DFT results

tetragonal LuScAl2O6 (#121) / mBJ / theoretical band gap: 4.33 eV
PF5 (I4/m) / r²SCAN+D3(BJ) (remark: without LO-TO splitting) / highest phonon wavenumber at q = 0 (without LO–TO splitting): 962 cm⁻¹